formula	space group	system	method	remark	result
Ta-Nb-W-Al compound Ta2NbWAl12	Pmmm, #47	-	PBEsol	-	mean density of states in a window of roughly ±0.4 eV centred on EF 0.242 states/eV per atom; VRH shear modulus G 105.0 GPa; aggregate Young's modulus Y (VRH) 252.3 GPa
PdNi3Ag2Sn2	Pm	-	SevenNet-0 (machine-learned potential)	-	lowest ω_opt(Γ) (< 0 if imaginary) 64.66 cm^-1
Cu7In3	C2	+1% uniaxial strain along [010]	PBE	doubtful	uniaxial stress (tension positive) 1.068 GPa
indium gallium arsenide (In2GaAs3)	P3m1, #156	-	PBEsol	-	atomic volume 27.0 Å³ per atom
SnGe3Si12	R3m	+1.5% biaxial strain in the (0001) plane	r2SCAN	-	E_strained − E_unstrained 5.969 meV/atom; half-trace of the in-plane stress tensor (compression negative) 2.964 GPa
sodium gold chloride (NaAuCl2)	Amm2, #38	-	SevenNet-l3i5 (machine-learned potential)	-	heat of formation -0.84 eV/atom
VAsCl	Amm2, #38	-4.5% (100) biaxial strain	rVV10	-	total magnetic moment per atom 0.01 Bohr magnetons per atom
Ag2YB2C	I4/mmm, #139	-	PBEsol	-	atomic volume 13.3 Å³ per atom
cadmium aluminum hafnium oxide (CdAl2HfO6)	P-3m1, #164	+1.5% (0001) biaxial strain	PBE	-	E_strained − E_unstrained 3.073 meV/atom; half-trace of the in-plane stress tensor (compression negative) 3.008 GPa
ordered Si0.5Ge0.5	Pmm2, #25	(001) plane strained biaxially by +2.4%, remaining dimensions unchanged	Tersoff (force field)	-	lowest ω_opt(Γ) (< 0 if imaginary) 125.0 cm^-1
TaNbN2	P-6m2	+1.5% biaxial strain in the (0001) plane	PBE	-	atomic volume 11.0 Å³ per atom
lithium silver antimonide (Li2AgSb)	Cmcm, #63	+2.4% (001) biaxial strain	WC	-	E_strained − E_unstrained 4.398 meV/atom; half-trace of the in-plane stress tensor (compression negative) 1.402 GPa
germanium monosulfide (GeS)	-	two-dimensional crystal	PBEsol	-	computed Eg (direct) 1.451 eV
tin lead silicide (Sn2PbSi)	Pmm2, #25	-0.75% (001) biaxial strain	PBE	-	unit-cell edge length a 4.487 angstrom; b lattice parameter 4.553 angstrom; cell parameter along the c axis 6.584 angstrom; crystallographic density Dx 5.836 g/cm^3; mean distance to the closest neighbouring atom 2.740 angstrom; shortest Si nearest-neighbour distance 2.682 angstrom
indium gallium aluminum phosphide (InGa3AlP5)	R3m, #160	+2.25% (0001) biaxial strain	PBEsol	-	atomic volume 21.9 Å³ per atom
sodium strontium phosphide (NaSrP)	P-62m, #189	+0.5% (0001) biaxial strain	PBE	-	atomic volume 25.8 Å³ per atom